Within RPBE, an Os(0001) substrate with a pseudomorphic Pt coating (remark: the same calculation in r2SCAN+rVV10 missed its lab check on wetting) is found to have an energy per atom to add monolayer 1 from the unstrained bulk metal (negative if it wets) of -0.66 eV, an energy per atom to add monolayer 2 from the unstrained bulk metal of 0.00 eV, an energy per atom to add monolayer 3 from the unstrained bulk metal of 0.08 eV, a change in surface energy from the first monolayer, against the bulk metal of -1.61 J/m², a binding energy per atom of the first monolayer against free atoms (positive if bound) of 5.49 eV and an energy per atom to bury the first monolayer under the substrate's top layer of 1.16 eV.
Within PBEsol, an Re(0001) substrate with a pseudomorphic Ru coating (remark: the same calculation in r2SCAN+rVV10 missed its lab check on wetting) is found to have an energy per atom to add monolayer 1 from the unstrained bulk metal (negative if it wets) of -0.29 eV, an energy per atom to add monolayer 2 from the unstrained bulk metal of 0.30 eV, an energy per atom to add monolayer 3 from the unstrained bulk metal of 0.02 eV, a change in surface energy from the first monolayer, against the bulk metal of -0.72 J/m², a binding energy per atom of the first monolayer against free atoms (positive if bound) of 8.06 eV and an energy per atom to bury the first monolayer under the substrate's top layer of 0.27 eV.
pseudomorphic Os on Fe(110) was studied in r²SCAN+rVV10 (remark: this method missed its lab check on wetting), where its energy per atom to add monolayer 1 from the unstrained bulk metal (negative if it wets) equals 0.66 eV, its energy per atom to add monolayer 2 from the unstrained bulk metal equals 1.08 eV, its energy per atom to add monolayer 3 from the unstrained bulk metal equals 0.86 eV, its change in surface energy from the first monolayer, against the bulk metal equals 1.84 J/m², its binding energy per atom of the first monolayer against free atoms (positive if bound) equals 7.90 eV and its energy per atom to bury the first monolayer under the substrate's top layer equals 0.10 eV.
Within rev-vdW-DF2, an Au(110) substrate with a pseudomorphic Fe coating (remark: the same calculation in r2SCAN+rVV10 missed its lab check on wetting; a form with a torn or sheared substrate is lower) is found to have an energy per atom to add monolayer 1 from the unstrained bulk metal (negative if it wets) of 1.00 eV, a change in surface energy from the first monolayer, against the bulk metal of 1.32 J/m² and a binding energy per atom of the first monolayer against free atoms (positive if bound) of 4.03 eV.